Simulation summary

When a surface Si atom (bonded to 3 Si, and to Mg of the adsorbate; 0.1 Å above the adsorbate-free surface's top heavy atom) beside the adsorbed product of the step Si-H* + MgCp2 → Si-Mg(C5H5)* + CpH on Si(100)-(2×1) with two H atoms per dimer, one at each end (θ = 0.85 nm⁻²) is calculated with r2SCAN ΔSCF on r2SCAN+rVV10 geometries (remark: its lab check passed, but had no case like this; the product may have lower forms), the EB(Si 2p3/2) (adsorbate-free surface E_vac = 0, calibrated to one experimental line) is 103.57 eV, the Si 2p3/2 chemical shift referenced to the substrate's own Si 2p3/2 line is -0.28 eV, the initial-state component of the Si 2p3/2 binding energy shift with respect to the substrate line is -0.31 eV and the screening component of the substrate-referenced silicon 2p3/2 binding-energy shift is 0.03 eV.